Formula; Symmetry; Method; Computed Eg^dir [eV]
ordered Ga0.5AlIn0.5O3; R3; GLLB-SC; 5.853
thortveitite-type magnesium diphosphate; -; PBE0@PBE; 8.441